First-principles data

beta-Ge₃N₄ (initial symmetry P63/m) was studied in HSEsol, where its calculated bandgap energy equals 3.67 eV.